| Crystal | System | Method | Remark | Shortest adsorbate-to-substrate O–Mo bond distance [angstrom] | d_O–H of the adsorbed species [angstrom] |
|---|---|---|---|---|---|
| OH on F/Mo(110) at an F precoverage of 10.7 atoms/nm² | in-plane cell area 1.12 nm² | rev-vdW-DF2 | the layer has a lower arrangement that the search missed | 2.10 | 0.98 |